Computed values

Q: What does CHGNet 0.3.0 (machine-learned potential) give for AsNbO4 (space group Cmcm, No. 63)?
A: The cell volume per atom is 14 Å^3/atom.

Task: estimate the DFT-PBE result for TiWRh2 (space group P4/mmm) (+0.8% biaxial strain in the (001) plane).
Answer: cell volume per atom 15 Å^3/atom

Q: What does PET-OMat-S (machine-learned potential) give for Ga2AlPAs2 (space group Imm2)?
A: The cell volume per atom is 23 Å^3/atom.

Q: What does DFT-PBE give for CdBeSeTe (space group P3m1, No. 156)?
A: The cell volume per atom is 26 Å^3/atom.